Simulation summary

When Pd_Cu (site 2 of 3) in eta2-AlCu (1 in 15) is calculated with DFT-HSE06, the substitution energy is -1.64 eV.